First-principles data

Formula; Symmetry; Method; Au a-axis RMS displacement at 298 K [angstrom]; r.m.s. amplitude of vibration of gold parallel to the b axis at 298 K [angstrom]; Root-mean-square displacement of gold along the c axis at 298 K [angstrom]; In a-axis RMS displacement at 298 K [angstrom]; r.m.s. amplitude of vibration of indium parallel to the b axis at 298 K [angstrom]; Root-mean-square displacement of indium along the c axis at 298 K [angstrom]
Au2InGaO6; C2/c; r2SCAN; 0.055; 0.060; 0.069; 0.068; 0.112; 0.074